According to r2SCAN with spin–orbit coupling + Boltzmann transport with a constant mean free path, YRhIn (P-62m) (r2SCAN structure) (remark: the same calculation in r2SCAN missed its lab check; so anisotropic that a polycrystal's value can lie far from the mean) has an ordinary weak-field Hall coefficient at 295 K (negative if electron-like) (field along a) of -1.19 ×10⁻¹⁰ m³/C, an ordinary weak-field Hall coefficient at 295 K (negative if electron-like) (field along c) of -2.20 ×10⁻¹⁰ m³/C and an ordinary weak-field Hall coefficient at 295 K (negative if electron-like) (averaged over directions) of -1.53 ×10⁻¹⁰ m³/C.
According to B2GP-PLYP-D3(BJ)//ωB97X-D3(BJ), the gas-phase ion-pair formation e⁻ + GeCl3(NHMe) → GeCl3⁻ + NHMe⁺ (rearranged) + e⁻ (remark: not checked against measurements) has a thermochemical threshold energy at 0 K of 5.50 eV.
According to LAK on r2SCAN geometries, an O atom (bonded to 2 Ga and 2 Zn; 3.61 Å from the defect) at an O vacancy holding one H (charge -1; as H on metal; the missing O was bonded to 3 Ga; nearest metals Ga at 1.9 Å, Ga at 1.9 Å, Ga at 2.3 Å, Zn at 3.2 Å and Ga at 3.3 Å) in a-Ga-Zn-O (cation ratio Ga:Zn = 2:1) (remark: such values missed their lab check; a learned potential made the glass; metals trap two of the electrons, and in HSE06 such forms are almost never as stable as charge +1; the sign means little, as η is near 1) has a quadrupole coupling C_Q of ¹⁷O of -2.88 MHz.
According to ωB97M-V//ωB97X-D3(BJ), Cl⁺ elimination from SiCl$_3$Br⁺ in vacuum to yield SiCl$_2$Br (remark: not checked against measurements) has a dissociation energy at 0 K of 6.88 eV.
At the ωB97M-V without VV10//ωB97X-D3(BJ) level, gaseous GaH2(SMe) (name: dihydrido(methanethiolato)gallium) shows a dipole moment of 1.36 D.
According to r2SCAN+rVV10, zb-Al$_{0.83}$Sc$_{0.17}$N:Ga with Ga on 50% of cation sites (fully relaxed Ga$_{24}$Al$_{16}$Sc$_8$N$_{48}$ supercell, one special quasi-random structure) (remark: not checked against measurements) has an energy relative to the wurtzite phase of 47.1 meV per formula unit.
At the ωB97M-V//ωB97X-D3(BJ) level, the gas-phase dissociative electron attachment e⁻ + MoHCl4 → MoCl4 + H⁻ (remark: not checked against measurements) shows a thermochemical threshold energy at 0 K of 0.47 eV.
According to HSE06 on r2SCAN geometries, an O atom (bonded to 2 Ga and 1 Zn; 3.98 Å from the defect) at interstitial H (charge -1; as H on metal; nearest metals Zn at 1.7 Å, In at 1.9 Å, Zn at 2.5 Å, In at 2.9 Å and Zn at 3.2 Å) in amorphous mixed oxide of indium, gallium and zinc in the atomic proportions 1:1:4 (remark: such values missed their lab check; a learned potential made the glass; usually not the lowest form at this charge) has a quadrupole coupling C_Q of ¹⁷O of 5.64 MHz.
According to DD-r2SCAN, the point defect Cd$_\text{Si}$ in beta-Si$_3$N$_4$ (M$_{tot}$ = 2 μ_B at q = 0, M$_{tot}$ = 1 μ_B at q = -1) (remark: the spin is unsure) has a mass-weighted displacement ΔQ between the charge states (0/-1) of 1.46 amu^½ Å and a largest displacement of an atom between the charge states (0/-1) of 0.10 Å.
At the DFT (r2SCAN) level, P$_\text{Si}$-C$_\text{Si}$ in 4H-SiC (4H polytype, charge +1, C1 symmetry, local vibrational mode: the 7th highest of 7, in a phonon gap) shows a share of the mode's kinetic energy (on a C 1.72 Å from the defect's C) of 0.40, a share of the mode's kinetic energy (on the defect's P) of 0.08, a share of the mode's kinetic energy (on a C 1.84 Å from the defect's P) of 0.04 and a share of the mode's kinetic energy (on the defect's C) of 0.03.
According to HSE06 on r2SCAN geometries, an O atom (bonded to 1 Ga and 2 Zn; 3.56 Å from the defect) at an O vacancy (charge +2; the missing O was bonded to 1 Ga and 2 Zn; nearest metals Zn at 2.5 Å, Zn at 2.5 Å, Ga at 2.9 Å, Ga at 3.1 Å and Ga at 3.4 Å) in a-Ga-Zn-O (cation ratio Ga:Zn = 1:2) (remark: such values missed their lab check; a learned potential made the glass; includes a lasting rearrangement of the glass) has a quadrupole coupling C_Q of ¹⁷O of 5.48 MHz.
According to LAK on r2SCAN geometries, an O atom (bonded to 1 In, 1 Ga and 1 Zn; 3.10 Å from the defect) at interstitial H (charge +1; as a hydroxyl; nearest metals Zn at 2.5 Å, Zn at 2.5 Å, In at 2.7 Å, Ga at 3.0 Å and Ga at 3.0 Å) in amorphous InGaZnO$_4$ cooled from the melt at 270 K/ps (remark: such values missed their lab check; a learned potential made the glass) has a quadrupole coupling C_Q of ¹⁷O of 5.64 MHz.